Calculated properties

Within HSE06, TlCuHfS<sub>3</sub> (space group Cmcm) is found to have a computed lowest direct bandgap of 1.76 eV and a computed E<sub>g</sub> (with SOC) of 1.73 eV. Within r2SCAN, a (111)-oriented Mn<sub>3</sub>FeCo<sub>4</sub> surface (space group P4/mmm) is found to have an E<sub>surf</sub> of 2.66 J/m2. Measurements on RhI3 (C2/m) find a density of 6.4 g/cm³. RhI<sub>3</sub> (space group C2/m) was studied in r²SCAN+D4, where its mass per unit volume equals 6.06 g cm⁻³ and its ΔE vs. competing phases equals -231 meV/atom. Within r²SCAN+rVV10, BaAs2S4 (space group P21/c) is found to have an E<sub>f</sub> of -0.90 eV per atom. Hf<sub>2</sub>Ge (space group Pnma) was studied in r2SCAN, where its V/N equals 19.6 Å³ per atom. Y<sub>12</sub>Ni<sub>6</sub>Sb (space group Im-3) was studied in r2SCAN, where its G equals 28 GPa and its E-modulus equals 72 GPa. a (110)-oriented LiY<sub>2</sub>Si<sub>2</sub> surface (space group P4/mbm) was studied in r2SCAN, where its work function φ equals 2.94 eV. Within the study of doping limits (r²SCAN, against HSE06's band edges), trirutile-type MgTa<sub>2</sub>O<sub>6</sub> is found to have an n-type doping limit below the conduction band minimum of 0.18 eV and a p-type dopability limit above the valence band edge of 1.76 eV.